First-principles data

At the r²SCAN level, bcc vanadium (remark: not checked against measurements) shows a share of the Fermi surface area (open sheets) of 47 % and a share of the Fermi surface area (closed hole pockets) of 52 %.
According to harmonic transition-state theory on optB88-vdW//rev-vdW-DF2, NH3_ads + F_ads → NH2_ads + HF_ads over IrSi(011) with Si termination (cell axes b < a < c) (remark: the same calculation in rev-vdW-DF2 missed its lab check on barriers; no saddle was found on the path) has a log10 of the forward rate constant in s⁻¹ (200 °C, per site at unit coverages) of -2.5, a log10 of the forward rate constant in s⁻¹ (300 °C, per site at unit coverages) of 0.1 and a log10 of the forward rate constant in s⁻¹ (400 °C, per site at unit coverages) of 2.0.
According to harmonic transition-state theory on optB88-vdW//rev-vdW-DF2, the surface reaction CH3CO_ads → CH3C_ads + O_ads on single-crystal Rh(111) (remark: the same calculation in rev-vdW-DF2 missed its lab check on barriers) has a log10 of the forward rate constant in s⁻¹ (200 °C) of -1.6, a log10 of the forward rate constant in s⁻¹ (300 °C) of 0.8, a log10 of the forward rate constant in s⁻¹ (400 °C) of 2.6 and a log10 of the backward rate constant in s⁻¹ (300 °C, per site at unit coverages) of -1.5.
According to LDA, polar Pca2₁ ZrO2 with cation-site fractions of 3.12% Sr and 6.25% Ta (σ = 0, Zr29Ta2SrO64 SQS (one configuration), monodomain, direction 1 = longest axis, direction 3 = +P defined from the fluorite structure) (remark: not checked against measurements) has a piezoelectric constant d33 of -3.6 pm/V, a piezoelectric constant d31 of -1.1 pm/V, a piezoelectric constant d32 of -2.7 pm/V, a piezoelectric constant d15 of -1.7 pm/V, a piezoelectric constant d24 of 9.6 pm/V and a piezoelectric constant d33,f of a clamped film (along c) of -4.97 pm/V.
According to DD-RSH-CAM, an interstitial Cr atom in diamond cubic silicon (space group Fd-3m, cubic) (remark: a lower state may be missing; a less sure level; may be too deep; less sure for a partly filled d or f shell; this method missed its lab check) has a transition level above valence band (+1/0) of 0.98 eV and a transition level below conduction band (+1/0) of 0.10 eV. When Si (Fd-3m) is measured, the defect level above the valence band is 0.95 eV (for Cr, donor (0/+), interstitial) and the defect level below the conduction band is 0.22 eV (for Cr, donor, 0/+, interstitial).
At the optB88-vdW//rev-vdW-DF2 level, CH2CH(a) → CH2(a) + CH(a), NiSi(111), Ni/Si termination (remark: the same calculation in rev-vdW-DF2 missed its lab check; the barrier may be too low, as DFT didn't follow the whole path) shows an activation barrier from the adsorbed reactant of 1.93 eV.
According to r2SCAN ΔSCF on r2SCAN+rVV10 geometries, an F atom (bonded to C; one of 2 alike) of intact adsorbed CHF3 on hydroxylated (-111) face of monoclinic-phase HfO2 bearing 2.3 terminal and 2.3 bridging OH groups per square nanometer (θ = 0.76 nm⁻²) (remark: its lab check passed, but had no case like this) has a core-level F 1s binding energy (from the vacuum level of the adsorbate-free surface, calibrated to one measured line) of 693.72 eV.
At the PBEsol on r2SCAN geometries level, an extra In atom in organosilicate glass (SiCOH) with one methyl group to three Si (+1 charge state, Fermi level at the middle of the gap, averaged over supercells using the most stable site in each) (remark: not checked against measurements; the glass is a bond-switching model) shows a solution energy (against bulk In) of 0.98 eV and a solution energy (against a free In atom) of -1.74 eV.